Calculations on a top Si atom (originally bonded to 3 O and 1 F) carrying 1 Br (the surface has 1 F fewer) on non-crystalline SiO2 with 4.1 F atoms per square nanometre (1.45 nm² surface cell) with r²SCAN+rVV10 (remark: one patch of a glass that a learned potential made) yield a net Bader charge on the Si atom of 3.25 e, an outward shift of the Si atom of 0.02 angstrom, a minimum Si-surface bond length of 1.61 angstrom and a number of remaining Si–surface bonds of 3.